Ba2PbHf3O9 (P4/mmm), -1.5% biaxial strain in the (110) plane by PET-OMat-S (machine-learned potential) → energy relative to the unstrained cell 6.693 meV/atom, mean in-plane stress, positive in tension -5.018 GPa
MgZnO2 (No. 160), -1.5% biaxial strain in the (0001) plane by PET-MAD-S 1.6+D3(BJ) (machine-learned potential) → energy relative to the unstrained cell 4.213 meV/atom, mean in-plane stress, positive in tension -4.000 GPa
MgPbO2, 2D sheet, +1% biaxial strain in its plane by GGA-PBEsol → energy relative to the unstrained cell 2.060 meV/atom, mean in-plane stress, positive in tension 2.873 N/m
Ti5Al2C3 (No. 166), +0.5% uniaxial strain along [0001] by PET-MAD-S 1.6 (machine-learned potential) → energy relative to the unstrained cell 0.262 meV/atom, uniaxial stress, positive in tension 1.297 GPa